Simulation summary

DFT-PBEsol predicts that the band of the torsion of OH bonded to Zr (one mode per cell) at the reacting site before the step Zr-O-H* + HfCl4 → Zr-O-HfCl3* + HCl (earlier: ZrCl4 binds at O-H and loses Cl as HCl, then H2O replaces the grafted group's Cl with OH, releasing HCl (three times)) on α-cristobalite SiO2(101) with 4.9 single silanols per nm² (1.6 nm² cell) (remark: not checked against measurements; less sure, as it couples to atoms that were held) has an infrared band strength per cell for out-of-plane polarisation of 8.8 km/mol. r2SCAN+rVV10 gives the band of the C-C stretch of CH3 bonded to C (mixed with the antisymmetric Si-N stretch of NH bonded to two Si; the higher in wavenumber of 2 such; one mode per cell) at the reacting site after the step Ru(dmbd)(CO)3 → Ru(dmbd)(CO)2* + CO (dmbd = 2,3-dimethylbutadiene) on β-Si3N4(0001) with 6.0 NH2 and 6.0 NH per nm² (1.5 nm² cell) (remark: not checked against measurements; the product may have lower forms) an infrared band strength per cell for out-of-plane polarisation of 3.7 km/mol. r2SCAN+rVV10 gives the band of the Ge-H stretch of GeH bonded to three Ge (the lower in wavenumber of 2 such; 2 modes per cell) at the reacting site after the step Ge-H* + SiMe3(NMe2) → Ge-SiMe3* + HNMe2 on Ge(111) slab with a single H atom adsorbed on every top-layer atom (1.2 nm² surface cell) (remark: not checked against measurements; the product may have lower forms) an infrared band strength per cell for out-of-plane polarisation of 43 km/mol. rev-vdW-DF2 predicts that the band of the bend of CH bonded to two C and Ru (mixed with the C-C stretch of CH bonded to two C and Ru; the 2nd highest in wavenumber of 7 such; 2 modes per cell) at the reacting site after the step RuCp2 → Ru(C5H5)* + C5H5* on Ru(0001) surface with a (2×2) overlayer of O in hcp hollows at 0.25 ML coverage (1.0 nm² surface cell) (remark: not checked against measurements; another conformer than in r2SCAN+rVV10; the product may have lower forms) has an infrared band strength per cell for out-of-plane polarisation of 0.0 km/mol.